DFT results

diamond cubic Si [Fd-3m], interstitial B, charge +1, no free-carrier scattering, 1e20 defects/cm³
functional: PBEsol (partly with r2SCAN force constants) + T-matrix and Boltzmann transport
remark: the same calculation in r2SCAN missed its lab check on dopants that give free carriers; from a small supercell, whose images affect the defect strongly
lattice thermal conductivity at room temperature with defect scattering from force-constant changes only (defect mass neglected): 95.5 W m⁻¹ K⁻¹

cubic BAs [F-43m], interstitial Cr, neutral, 1e20 defects/cm³
functional: HSE06 (partly with r2SCAN force constants) + T-matrix and Boltzmann transport
remark: the same calculation in r2SCAN missed its lab check; from a small supercell, whose images affect the defect strongly
lattice thermal conductivity at room temperature with defect scattering from force-constant changes only (defect mass neglected): 131 W m⁻¹ K⁻¹

4H-carborundum [P6_3mc, hexagonal], Ti_Si, 4H polytype, Si(k) site, charge state 0, orientation-averaged
functional: PBEsol (partly with r2SCAN force constants) + T-matrix and Boltzmann transport
remark: the same calculation in r2SCAN missed its lab check; from a small supercell, whose images affect the defect strongly
κ_lat(300 K) at a defect concentration of 1×10¹⁷ cm⁻³: 425 W m⁻¹ K⁻¹
lattice thermal conductivity (LTC) with 1 × 10^18 defects/cm^3 at room temperature: 417 W m⁻¹ K⁻¹
κ_lat(300 K) at a defect concentration of 1×10¹⁹ cm⁻³: 365 W m⁻¹ K⁻¹
kph (300 K, defect conc. 1e20 cm⁻³): 225 W m⁻¹ K⁻¹
300 K lattice thermal conductivity at a defect density of 1E21 cm-3: 98.5 W m⁻¹ K⁻¹

cubic diamond (carbon), Fe_i, q = +1, 1 unpaired spin, without phonon-carrier scattering
functional: PBEsol (partly with r2SCAN force constants) + T-matrix and Boltzmann transport
remark: the same calculation in r2SCAN missed its lab check on dopants that give free carriers; leaves out scattering by the defect's spin or reorientation; rough, as it's largely extrapolated to long waves; from a small supercell, whose images affect the defect strongly
300 K lattice thermal conductivity at a defect density of 1E21 cm-3: 131 W m⁻¹ K⁻¹

IGZO [R3m, rhombohedral], Co_Ga, ordered structural model, uncharged, 2 unpaired electrons per defect, orientation-averaged
functional: HSE06 (partly with r2SCAN force constants) + T-matrix and Boltzmann transport
remark: the same calculation in r2SCAN missed its lab check; leaves out scattering by the defect's spin or reorientation; the real, disordered material conducts heat much less well
κ_lat(300 K) at a defect concentration of 1×10¹⁷ cm⁻³: 25.4 W m⁻¹ K⁻¹
lattice thermal conductivity (LTC) with 1 × 10^18 defects/cm^3 at room temperature: 25.4 W m⁻¹ K⁻¹
κ_lat(300 K) at a defect concentration of 1×10¹⁹ cm⁻³: 25.4 W m⁻¹ K⁻¹
kph (300 K, defect conc. 1e20 cm⁻³): 25.0 W m⁻¹ K⁻¹
300 K lattice thermal conductivity at a defect density of 1E21 cm-3: 22.4 W m⁻¹ K⁻¹

zinc-blende GaAs [F-43m], H on As's site, charge +2, H relaxed off the site, no free-carrier scattering, 1e20 defects/cm³
functional: HSE06 (partly with r2SCAN force constants) + T-matrix and Boltzmann transport
remark: the same calculation in r2SCAN missed its lab check on dopants that give free carriers; rough, as an atom is too loosely held to be harmonic
lattice thermal conductivity κL at room temperature in the mass-only approximation for defect scattering: 37.5 W m⁻¹ K⁻¹

bixbyite diindium trioxide [Ia-3, cubic], Fe_In, indium site of point symmetry S6, charge-neutral, total spin moment 5 μB per defect, defect density 1e20 cm⁻³
functional: r2SCAN + T-matrix and Boltzmann transport
remark: this method missed its lab check; leaves out scattering by the defect's spin or reorientation
lattice thermal conductivity κL at room temperature in the mass-only approximation for defect scattering: 13.1 W m⁻¹ K⁻¹
lattice thermal conductivity κL at room temperature including only the force-constant perturbation of the defect: 13.2 W m⁻¹ K⁻¹

sapphire (aluminum(III) oxide), Si_O, 1×10²⁰ cm⁻³ defects in the +4 charge state, Si displaced on relaxation into an interstitial–vacancy-like pair, without phonon–carrier scattering
functional: HSE06 (partly with r2SCAN force constants) + T-matrix and Boltzmann transport
remark: the same calculation in r2SCAN missed its lab check on dopants that give free carriers; the defect's scattering is probably a little low
lattice thermal conductivity perpendicular to the c axis at room temperature: 23.7 W m⁻¹ K⁻¹
lattice contribution to the thermal conductivity in the c direction at room temperature: 24.6 W m⁻¹ K⁻¹